{"compound": "ScHfSn", "space_group": "No. 129", "method": "r2SCAN", "formation energy per atom [eV per atom]": -0.57}
{"compound": "Ag₂SiSe₃", "space_group": "No. 14", "system": "-1.2% uniaxial strain along [010]", "method": "PBEsol", "E(ε) − E(0) [meV atom⁻¹]": 0.437, "stress along the uniaxial loading direction (positive for tension) [GPa]": -0.505}
{"compound": "HfZr₂N", "space_group": "No. 5", "system": "-1% uniaxial strain along [100]", "method": "r2SCAN", "remark": "without LO-TO splitting", "highest-frequency Γ mode without LO–TO splitting [cm^-1]": 513}
{"compound": "ordered Mg₀.₇₅Zn₀.₂₅Te", "space_group": "No. 25", "method": "PBEsol+U", "theoretical VBM–CBM gap [eV]": 2.02}
{"compound": "Ca₃NAs", "space_group": "No. 194", "method": "PBEsol", "lowest Γ-point phonon frequency excluding acoustic modes (imaginary reported as negative) [cm^-1]": 31.94}
{"compound": "ordered Ta₀.₅Nb₀.₅B₂", "space_group": "No. 51", "system": "2 + 2 superlattice", "method": "r2SCAN", "near-Fermi-level density of states (DOS, window half-width ≈ 0.4 eV) [states/eV per atom]": 0.309}
{"compound": "La₂Cu₂GeSi", "space_group": "No. 99", "system": "on the lattice of La2Ru2GeSi", "method": "r2SCAN+SOC", "near-Fermi-level density of states (DOS, window half-width ≈ 0.2 eV) [states/eV per atom]": 0.451}
{"compound": "Ti₄Pt₄SnSi₃", "space_group": "No. 121", "method": "PBEsol", "remark": "doubtful", "static dielectric constant": 23.9}
{"compound": "Cu2HgSnTe4", "space_group": "I-42m", "system": "+1.5% biaxial strain in the (001) plane", "method": "PBEsol", "remark": "without LO-TO splitting", "highest-frequency Γ mode without LO–TO splitting [cm^-1]": 181}
{"compound": "Lu₂GaAl₂N₅", "space_group": "No. 119", "method": "TM", "volume per atom [A^3/atom]": 12.9}
{"compound": "Sc₃In₃TiSe₈", "space_group": "No. 166", "method": "PET-OMAD-S+D3(BJ) (machine-learned potential)", "C44 [GPa]": 34.73, "Poisson's ratio (Hill)": 0.217, "longitudinal sound speed in the polycrystalline material [km/s]": 3.903, "transverse elastic wave velocity in the polycrystal [km/s]": 2.346, "θD from elastic constants [K]": 271.0}
{"compound": "Zr4Ag3AuZn4", "space_group": "Imm2", "method": "r2SCAN", "volumetric mass density [g/cm^3]": 8.973, "mean nearest-neighbour distance [Å]": 2.728, "lattice constant a [Å]": 4.581, "b lattice parameter [Å]": 11.68, "cell parameter along the c axis [Å]": 7.937, "average nearest-neighbor distance around Ag (CN = 11) [Å]": 2.902}
{"compound": "CdZn4Te5", "space_group": "P3m1", "system": "+2% biaxial strain in the (0001) plane", "method": "r2SCAN", "lowest Γ-point phonon frequency excluding acoustic modes (imaginary reported as negative) [cm^-1]": 15.74, "ε∞ (isotropic average)": 7.665, "n∞ (orientational average)": 2.768}
{"compound": "zincblende Si₀.₅Ge₀.₅", "space_group": "No. 216", "system": "+2% biaxial strain in the (110) plane, other dimensions held", "method": "HSE06", "theoretical smallest valence-to-conduction band gap at the same k-point [eV]": 1.997}
{"compound": "SrCuH₃", "space_group": "No. 36", "system": "at 2.5 GPa", "method": "mBEEF", "theoretical VBM–CBM gap [eV]": 1.70}
{"compound": "Hf₄AlN₂Te", "space_group": "No. 187", "method": "MACE-MPA-0 (machine-learned potential)", "VRH shear modulus G [GPa]": 78.49, "modulus of elasticity (Hill average) [GPa]": 200.5, "C11 [GPa]": 231.4, "C12 [GPa]": 74.92, "C13 [GPa]": 123.1, "C33 [GPa]": 261.8}
{"compound": "Ta₂CN", "space_group": "No. 156", "method": "r2SCAN", "near-Fermi-level density of states (DOS, window half-width ≈ 0.2 eV) [states/eV per atom]": 0.534, "avg. Fermi velocity vF [10⁵ m/s]": 3.647}
{"compound": "Sr₂ZnO₃", "space_group": "No. 44", "method": "PBEsol", "formation energy per atom [eV per atom]": -2.32}
{"compound": "Al₄NP₂As", "space_group": "No. 25", "method": "PET-MAD-S 1.6 (machine-learned potential)", "volume per atom [A^3/atom]": 18.0}
{"compound": "MgCdGe₂P₄", "space_group": "No. 82", "method": "PET-MAD-S 1.6 (machine-learned potential)", "VRH shear modulus G [GPa]": 33.42, "modulus of elasticity (Hill average) [GPa]": 86.22, "C11 [GPa]": 104.3, "C12 [GPa]": 53.24, "C13 [GPa]": 54.56, "C33 [GPa]": 84.82}
{"compound": "Cd6Ga2N", "space_group": "Fm-3m", "method": "LDA", "volume per atom [A^3/atom]": 18.2}
{"compound": "La₂YF₃At₆", "space_group": "No. 8", "method": "LDA", "reciprocal of the direction-averaged inverse hole effective mass [m0]": 0.468}
{"compound": "ZrInGa₂", "space_group": "No. 119", "system": "on the lattice of ZrInAl2", "method": "HISS", "near-Fermi-level density of states (DOS, window half-width ≈ 0.2 eV) [states/eV per atom]": 0.252, "avg. Fermi velocity vF [10⁵ m/s]": 8.642}
{"compound": "Sr5MgO6", "space_group": "C2/m", "system": "+2% biaxial strain in the (100) plane", "method": "r2SCAN+D3(BJ)-ATM", "remark": "without LO-TO splitting", "highest-frequency Γ mode without LO–TO splitting [cm^-1]": 456}
{"compound": "Sn₂BiSbS₅", "space_group": "No. 160", "method": "LDA", "formation energy per atom [eV per atom]": -0.48}
{"compound": "Cs2AgBiCl6 double perovskite", "space_group": "Fm-3m", "system": "-2.4% biaxial strain in the (001) plane, other dimensions held", "method": "PBEsol", "lowest Γ-point phonon frequency excluding acoustic modes (imaginary reported as negative) [cm^-1]": -37.42, "ε∞ (isotropic average)": 4.681, "n∞ (orientational average)": 2.163, "refractive index difference ne − no": -0.040}
{"compound": "RbNa₂TeF", "space_group": "No. 123", "method": "HSE06", "volumetric mass density [g/cm^3]": 3.523, "mean nearest-neighbour distance [Å]": 2.731, "lattice constant a [Å]": 4.999, "cell parameter along the c axis [Å]": 5.244, "average nearest-neighbor distance at the 2-coordinate Na site [Å]": 2.500}
{"compound": "Ba2LaAsO6", "space_group": "Fm-3m", "method": "PBEsol", "remark": "doubtful: two programs disagree under PBEsol", "lowest Γ-point phonon frequency excluding acoustic modes (imaginary reported as negative) [cm^-1]": 36.66, "lattice thermal conductivity at room temperature, averaged over x, y and z [W/m·K]": 3.356, "direction-averaged lattice contribution to the thermal conductivity at room temperature with every element isotopically pure [W/m·K]": 3.361}
{"compound": "Ti₂N", "space_group": "No. 164", "method": "SCAN", "near-Fermi-level density of states (DOS, window half-width ≈ 0.2 eV) [states/eV per atom]": 0.954, "avg. Fermi velocity vF [10⁵ m/s]": 2.347}
{"compound": "Ta2Nb", "space_group": "P4/nmm", "method": "r2SCAN", "formation energy per atom [eV per atom]": 0.00}
{"compound": "Al₃NPAs", "space_group": "No. 44", "system": "-2% biaxial strain in the (001) plane", "method": "r2SCAN", "lattice constant a [Å]": 3.604, "b lattice parameter [Å]": 3.607, "cell parameter along the c axis [Å]": 15.49, "volumetric mass density [g/cm^3]": 3.313, "mean nearest-neighbour distance [Å]": 2.169, "minimum distance from N to its nearest neighbors [Å]": 2.010}
{"compound": "BaSr₂La₃N₃O₃", "space_group": "No. 8", "method": "PBEsol", "remark": "doubtful: it relaxed to a cell whose proportions differ from the given one's by over 8%", "ε∞ (isotropic average)": 6.345, "n∞ (orientational average)": 2.519}